DFT results

We ran a mean-field microkinetic model on optB88-vdW//rev-vdW-DF2 (worse than guessing on published processes) on thermal ALD of CoSi2 on Si-terminated CoSi2(111) from Co(iPr-amd)2, then SiCl4, then H2 (doses: 10 Pa for 2 s then 100 Pa for 10 s then 100 Pa for 10 s, with 5 s purges, iPr-amd: N,N'-diisopropylacetamidinate) (remark: this model missed its lab check; growth from the precursor alone may be false; the precursor already loosens a ligand as it lands; the model has no sink for the precursor's carbon, so any that stays limits growth; saturation is unsure, as dense layers rebuild the surface; no growth of CoSi2, with solid C favoured; that may be false, as this functional puts deposition too far uphill; not yet steady) and found that its net areal density of Co atoms added per cycle at 100 °C is 0.0082 atoms/nm² and its net areal density of Si atoms added per cycle at 100 °C is 0.00 atoms/nm².